First-principles data

According to r²SCAN, Ba4Ta2S9 (#44) has a magnetic moment per atom of 0.00 Bohr magnetons per atom.
At the r2SCAN+rVV10 level, ZnN4H8Cl2 (#12) shows a modulus of rigidity of 17 GPa and an E-modulus of 44 GPa.